Computed values

crystal & case & functional & remark & result \\
\hline
a-Al$_{2}$O$_{3}$ with an OH site density of 7.2 sites/nm² & reaction [C6H6N]* + GaMe3 → Me* + [C6H6N]GaMe2 (GaMe3 = trimethylgallium) at a full inhibitor layer of aniline (bound by aniline + OH* → C6H6N* + H2O; 4.5 per nm²), less one molecule per cell,, supercell area of 1.11 nm² & ωB97M-V//r2SCAN+rVV10 & not checked against measurements; one patch of a glass that a learned potential made; the slab has a lower form & final-state energy with products adsorbed, relative to reactants at infinite separation 0.23 eV; ΔE$_{r}$ for non-interacting reactants going to non-interacting products 0.80 eV \\
C at the Cu(111)/Ru(0001) coincidence interface & A = 0.72 nm² per solute, coincidence lattice of 13:12 surface meshes, azimuthal rotation 16.1°, Ru strained by -2.7% and -2.7% & r2SCAN & not checked against measurements; an idealized interface, with no sites tried inside the Ru; the conductor would break within itself first & free-surface segregation energy from an interstitial site in bulk Cu (negative if bound), solute on the Cu fracture surface -0.30 eV \\